Calculated properties

[r2SCAN meta-GGA] Ruddlesden-Popper Ba2SnO4: orientationally averaged coefficient of linear thermal expansion αL at room temperature from fully quasiharmonic r²SCAN calculations = 11.1 10⁻⁶/K, r²SCAN fraction of the positive part of CTE(300 K) compensated by modes with γi < 0 = 0.00 %, lowest linear thermal expansion coefficient in any direction at room temperature (r2SCAN) = 10.4 10⁻⁶/K, largest principal thermal expansion coefficient at room temperature calculated with r2SCAN = 10.6 10⁻⁶/K
[r2SCAN meta-GGA] La6MoO12 (R-3): orientationally averaged coefficient of linear thermal expansion αL at room temperature from fully quasiharmonic r²SCAN calculations = 10.2 10⁻⁶/K, r²SCAN fraction of the positive part of CTE(300 K) compensated by modes with γi < 0 = 0.00 %
[r²SCAN+rVV10] stannite Cu2CdSiTe4 (I-42m): orientationally averaged coefficient of linear thermal expansion αL at room temperature from fully quasiharmonic r²SCAN calculations = 9.4 10⁻⁶/K, r²SCAN fraction of the positive part of CTE(300 K) compensated by modes with γi < 0 = 13 %